WC gives Co₂PtNi₃ [P3m1, no. 156] (-1.2% biaxial strain in the (0001) plane) a net magnetic moment μ of 0.9 μ_B/atom. r²SCAN gives Sr₂RhCdN [P4/mmm, no. 123] a DOS near EF (about ±0.2 eV) of 0.370 states/eV per atom, a Hill shear modulus of 35.18 GPa, a Hill Young's modulus EH of 89.67 GPa, a C11 of 109.3 GPa, a C12 of 14.93 GPa and a C13 of 36.83 GPa. r²SCAN predicts that Rb₂NaFeBr₆ [Immm, no. 71] (spins up-up-down) has a net magnetic moment μ of 0.2 μ_B/atom. PBEsol predicts that MnPdTe [R3m] has a net magnetic moment μ of 0.0 μ_B/atom. EAM (force field) predicts that TaCuAl [Imma, no. 74] (remark: doubtful: it relaxed to a cell whose proportions differ from the given one's by over 8%; without LO-TO splitting) has a highest-frequency Γ mode without LO–TO splitting of 445 cm^-1. HSE06 gives Rh₂CoAs [I4/mmm, no. 139] a DOS near EF (about ±0.2 eV) of 0.290 states/eV per atom, a near-EF spin polarization of 8.44 % and a maximum atom-resolved spin moment of 2.295 μ_B. PBEsol predicts that ordered Nb₀.₁₂₅Ta₀.₈₇₅ [P4/mmm, no. 123] has a mean atomic volume of 18 Å3/atom. PBEsol gives MgInSnPb [P4mm, no. 99] (remark: without LO-TO splitting) a highest-frequency Γ mode without LO–TO splitting of 187 cm^-1.